First-principles data

At the DFT-PBEsol level, LaB2C2 (space group P4/mbm) (wavelength: 633, thickness: 10) shows a redness a* of 5, a yellowness b* of -1, a chroma C* of 5, a share of sunlight that a flat surface absorbs of 57 %, a transmittance of daylight through a film 10 nm thick of 56 % and a width of the hyperbolic range of photon energy of 0.00 eV.
At the DFT-r2SCAN level, K5Bi2Sb2 (space group C2/m) (wavelength: 633, thickness: 10) shows a redness a* of 3, a yellowness b* of -6, a chroma C* of 6, a share of sunlight that a flat surface absorbs of 74 %, a transmittance of daylight through a film 10 nm thick of 53 % and a width of the hyperbolic range of photon energy of 0.22 eV.
According to DFT-r2SCAN, Sr2Zn3Ge (space group Pmm2) (wavelength: 1000, thickness: 10) has a redness a* of -6, a yellowness b* of 17, a chroma C* of 18, a share of sunlight that a flat surface absorbs of 46 %, a transmittance of daylight through a film 10 nm thick of 43 % and a width of the hyperbolic range of photon energy of 0.00 eV.
According to r²SCAN+U, LiNi4O5 (space group I4/m) (wavelength: 633, thickness: 10) has a redness a* of 29, a yellowness b* of 15, a chroma C* of 33, a share of sunlight that a flat surface absorbs of 64 %, a transmittance of daylight through a film 10 nm thick of 92 % and a width of the hyperbolic range of photon energy of 1.43 eV.
At the r²SCAN+rVV10 level, K2Sb3S6 (space group C2/m) (wavelength: 633, thickness: 10) shows a redness a* of 2, a yellowness b* of -8, a chroma C* of 8, a share of sunlight that a flat surface absorbs of 72 %, a transmittance of daylight through a film 10 nm thick of 62 % and a width of the hyperbolic range of photon energy of 0.39 eV.
At the DFT-PBEsol level, BaAgO2 (space group P4/mmm) (wavelength: 633, thickness: 10) shows a redness a* of 21, a yellowness b* of 7, a chroma C* of 22, a share of sunlight that a flat surface absorbs of 57 %, a transmittance of daylight through a film 10 nm thick of 86 % and a width of the hyperbolic range of photon energy of 1.58 eV.